When a parallel bilayer of MoSi2N4 in AbBcBbA AbBcBbA stacking (biaxial strain ε = -2%, site order: bottom to top, uppercase = anion) is calculated with DFT (LDA) (remark: not checked against measurements), the energy referenced to the AbBcBbA BcCaCcB stacking configuration is 35.08 meV per unit cell and the d_int (distance between the layers' facing atomic planes) is 3.572 Å. When a parallel bilayer of WSi2N4 with its upper layer shifted 5/12 of the cell's long diagonal from AbBcBbA AbBcBbA stacking (at -4% biaxial strain, sites lettered from the bottom, anions in capitals, AbBcBbA BcCaCcB is at 1/3) is calculated with r2SCAN+rVV10 (remark: not checked against measurements), the energy referenced to the AbBcBbA BcCaCcB stacking configuration is 5.19 meV per unit cell, the d_int (distance between the layers' facing atomic planes) is 3.023 Å and the out-of-plane potential difference (top minus bottom, in vacuum) is 56.8 mV. When a bilayer of WSiGeN4 (N-Ge-N-W-N-Si-N from the bottom) on WSi2N4 in AbBcBbA AbBcBbA stacking (sites lettered from the bottom, anions in capitals, strained to a common lattice) is calculated with HSE06-D3(BJ) on r2SCAN+rVV10 geometries (remark: not checked against measurements; sensitive to the layer spacing, which this method didn't relax), the energy referenced to the AbBcBbA BcCaCcB stacking configuration is 98.68 meV per unit cell. When a bilayer of WSiGeN4 (N-Ge-N-W-N-Si-N from the bottom) on MoSi2N4 in AbBcBbA AbBcBbA stacking (stacking order: bottom → top, anions: uppercase, in-plane lattices: strained to match) is calculated with HSE06-D3(BJ) on r2SCAN+rVV10 geometries (remark: not checked against measurements; sensitive to the layer spacing, which this method didn't relax), the energy referenced to the AbBcBbA BcCaCcB stacking configuration is 96.51 meV per unit cell.